* indium on the phosphorus site near the Al<sub>2</sub>O<sub>3</sub>/indium-terminated InP(001) interface, 7.8 Å into the InP from interface 2, the lower cation-terminated (001) face of InP against Al2O3, at a site bonded to 4 In: HISS (remark: one site in one model; a metastable level in HSE06; includes a wider rearrangement of the stack; the same calculation in HSE06 missed its lab check) transition level above valence band of InP (+3/+2) 0.12 eV
* reactant-complex minimum on the gas-phase potential energy surface for the oxidative addition RhCl(PF₃) + CH₃OH → RhH(CH₃O)Cl(PF₃), triplet: PBE0-D3(BJ)//ωB97X-D3(BJ) (remark: not checked against measurements) enthalpy at 298 K relative to the separated reactants -65.3 kJ/mol
* O interstitial near the amorphous Al<sub>2</sub>O<sub>3</sub>/bixbyite In<sub>2</sub>O<sub>3</sub>(001) interface, site 2.7 Å deep on the a-Al<sub>2</sub>O<sub>3</sub> side of interface 2, coordination 1 Al + 1 In + 1 O for q = +2, 2 Al + 2 In for q = -2: HSE06 hybrid DFT (remark: one site in one model; its depth differs with its charge) net spin moment (charge state +2) 0.00 μB, length of the O atom's shortest bond, to O (charge state +2) 1.451 Å, intrinsic atomic orbital (IAO) charge of the O atom (charge state +2) -0.43 e
* loss of one Cl atom from adsorbed SiCl<sub>3</sub>CH<sub>3</sub> to the Si/Ti-terminated Ti<sub>5</sub>Si<sub>3</sub>(0001) surface, leaving SiCl<sub>2</sub>CH<sub>3</sub>* and Cl*: RPBE//rev-vdW-DF2 (remark: the program warned about an electronic state; no saddle was found on the path) energy of the proposed path's top relative to the gas-phase reactant 0.14 eV
* W_Hf substitutional defect near the interface of amorphous HfO<sub>2</sub> on 1L WS<sub>2</sub>, 2.3 Å into the amorphous HfO2 from interface 1, at a site bonded to 6 O, Fermi level at the VBM of monolayer WS2, against bcc W and hcp Hf: HSE06+D3(BJ) (remark: one site in one model; a hybrid's energy for a metal is a doubtful reference; not checked against measurements) formation energy (charge +1) 3.89 eV, formation energy (charge 0) 6.56 eV
* 4H-carborundum, niobium on the silicon site, 4H polytype, charge 0, spin 1/2, on the quasi-cubic site of Si, about C1 symmetry, nucleus: Si with 4 C at 1.86 to 1.89 Å, 3.21 Å from the atom with the most spin: r2SCAN on HSE06 geometries (remark: not fully relaxed) net spin on the atom (in its Voronoi cell) 0.020 electrons
* (101)-oriented alpha-cristobalite SiO<sub>2</sub> with 4.9 Q3 Si-OH surface sites per nm², band of the antisymmetric C-H stretch of CH2 bonded to two C (2 modes per cell) at the reacting site after the step O-H* + Ir(MeCp)(chd) → O-Ir(chd)* + MeCpH (chd = 1,3-cyclohexadiene), cell area 1.6 nm²: rev-vdW-DF2 (remark: such values missed their lab check in r2SCAN+rVV10; the product may have lower forms) harmonic wavenumber (intensity-weighted mean) 2986 cm-1
* Cl-terminated Si<sub>0.5</sub>Ge<sub>0.5</sub>(100)-(2×1) with one Cl per dimer atom, etch step (*Si)SiCl3 + HCl(g) → *SiH + SiCl4(g) (HCl breaking the last Si-Si back bond; once the site has reacted with 2 HCl), 1.22 nm² cell, at the silicon atom that initially has bonds of 2.04, 2.04 and 2.04 Å to chlorine and 2.38 Å to silicon and loses the 2.38 Å bond: RPBE//r2SCAN+rVV10 (remark: r2SCAN+rVV10 missed its lab check on barriers; a higher saddle may lie on the way; a lower path may exist; includes the strain of a crowded layer; one random arrangement of the alloy) activation barrier (from the adsorbed state) 2.20 eV, transition-state energy (relative to the separated reactants) 2.27 eV, overall barrier (largest rise from any state to a later one, desorption included) 2.27 eV